DFT results

* Au8 Sn1 Zn2 in No. 12: r2SCAN unscreened Drude ħω_p 6.31 eV, minimum unscreened plasma energy over polarizations 6.03 eV, negative of the ratio of the real to the imaginary part of the permittivity at 633 nm 1.1, solar absorptance of an opaque sample 26 %, luminous transmittance of a 10 nm thick film 30 %, spectral width of the indefinite-permittivity range 0.00 eV
* Ag1 F4 Tl1 in No. 65: r2SCAN average Bader charge of Tl 1.89 e, average Bader charge of Ag 0.87 e, average Bader charge of F -0.69 e
* Rb3MnH6 in Fm-3m: r2SCAN average Bader charge of Rb 0.79 e, average Bader charge of Mn 1.02 e, average Bader charge of H -0.56 e
* La1 Mg3 Y2 in No. 123: r2SCAN mean interband ε″ (800–2500 nm) 29
* PbMnO(BO3) in Pnma: r2SCAN+U ⟨V_Bader⟩(Pb) 23.4 Å3, ⟨V_Bader⟩(Mn) 7.9 Å3, ⟨V_Bader⟩(B) 1.7 Å3, ⟨V_Bader⟩(O) 13.6 Å3
* Cd1 H6 Na2 Os1 in No. 164: r2SCAN E_hull 33 meV per atom, cohesive energy E_c 2.76 eV/atom, calculated density 4.51 g/cc, formation energy per atom including spin-orbit coupling -0.220 eV/atom
* Al1 C1 Mn1 Y2 in No. 123: r2SCAN maximum integrated spin magnetization within an atomic sphere 3.02 μ_B
* Ca2MnPt4Si3 in P-4m2: r2SCAN shear modulus μ 28.3 GPa, Young modulus 79.1 GPa, Poisson ratio (ν) 0.40, calculated density 9.37 g/cc, bulk modulus of elasticity 128 GPa, universal anisotropic index 3.8
* Ag1 Cu3 Y2 in No. 99: r2SCAN Y 4d PDOS per atom integrated over occupied states 2.4, mean energy of the filled yttrium 4d states measured from the Fermi level -2.23 eV, Cu 3d PDOS per atom integrated over occupied states 9.7, mean energy of the filled copper 3d states measured from the Fermi level -3.06 eV, Ag 4d PDOS per atom integrated over occupied states 9.7, mean energy of the filled silver 4d states measured from the Fermi level -5.40 eV
* Ni3 Pt1 V1 in No. 8: r2SCAN plasma frequency ω_p 3.23 eV, root-mean-square Fermi velocity 2.16 ×10⁵ m/s, resistivity–mean free path product (ρλ) 11.8 ×10⁻¹⁶ Ω m², lowest Drude plasma frequency 2.75 eV, largest principal plasma frequency 3.94 eV, resistivity scaling figure of merit ρλ for the best axis 8.21 ×10⁻¹⁶ Ω m²
* Au1 C1 Fe1 Sc2 in No. 123: r2SCAN Sc 3d PDOS per atom integrated over occupied states 1.8, mean energy of the filled scandium 3d states measured from the Fermi level -2.40 eV, Fe 3d PDOS per atom integrated over occupied states 6.7, mean energy of the filled iron 3d states measured from the Fermi level -2.39 eV, Au 5d PDOS per atom integrated over occupied states 9.6, mean energy of the filled gold 5d states measured from the Fermi level -4.92 eV
* Se4 Te1 V1 in No. 12: r2SCAN+rVV10 calculated energy gap 0.00 eV
* Au2 Bi1 In1 in No. 166: r2SCAN g(E_F) 0.43 per eV per atom
* Ag3 F10 Fr4 in No. 139: r2SCAN average Bader charge of Fr 0.94 e, average Bader charge of Ag 1.20 e, average Bader charge of F -0.74 e
* Be1 Pt1 Si1 in No. 62: r2SCAN ε_2^inter(0.5 eV) 15, ε_2^inter(0.75 eV) 14, ε_2^inter(1 eV) 17, ε_2^inter(1.25 eV) 17, ε_2^inter(1.5 eV) 20, ε_2^inter(2 eV) 16
* B4 Ru1 Zr1 in No. 65: r2SCAN plasma frequency ω_p 4.20 eV, root-mean-square Fermi velocity 4.95 ×10⁵ m/s, resistivity–mean free path product (ρλ) 15.0 ×10⁻¹⁶ Ω m², lowest Drude plasma frequency 3.74 eV, largest principal plasma frequency 4.84 eV, resistivity scaling figure of merit ρλ for the best axis 11.6 ×10⁻¹⁶ Ω m²